* AgNaTe [P4/nmm]: LDA Debye temperature derived from elastic moduli 176.7 K
* AgCoCu<sub>2</sub> [Pmmm]: LAK magnetization M 0.5 μ_B/atom
* NiY<sub>3</sub>B<sub>7</sub> [Cmcm]: PBE magnetization M 0.0 μ_B/atom
* alpha-tin monoxide [P4/nmm], (001) plane strained biaxially by -1.5%: PBE+D3(BJ) DOS within ~0.2 eV of E<sub>F</sub> 0.055 states/eV per atom, E<sub>strain</sub> 4.328 meV per atom, average in-plane normal stress (+ tensile, − compressive) -2.633 GPa
* WMo3S3Se5 [Pm]: r2SCAN+rVV10 (remark: doubtful: it includes the strain energy of another functional's geometry) enthalpy of formation -0.8 eV per atom
* AlB3Sb4 [C2/m]: PBE+D3(BJ) atomic volume 20 A^3/atom
* ordered SnS<sub>0.5</sub>Se<sub>0.5</sub>, nanosheet: AM05 (remark: doubtful) ionization energy 4.4 eV
* HfBaGeCl [R3m]: revTPSS DOS within ~0.2 eV of E<sub>F</sub> 0.606 states/eV per atom, Fermi velocity averaged over the Fermi surface 3.582 10⁵ m/s
* ZrHfSr<sub>2</sub>O<sub>6</sub> [Pmm2], at p = 12 GPa: PBEsol atomic volume 13 A^3/atom
* niobium (Nb) [Im-3m]: PBE+SOC DOS within ~0.2 eV of E<sub>F</sub> 1.442 states/eV per atom, Fermi velocity averaged over the Fermi surface 5.831 10⁵ m/s
* MoHfS<sub>4</sub> [P-6m2]: PBE+D3(BJ) atomic volume 19 A^3/atom
* Sn<sub>2</sub>Na<sub>2</sub>O<sub>5</sub> [P4/mmm]: SevenNet-l3i5 (machine-learned potential) enthalpy of formation -1.5 eV per atom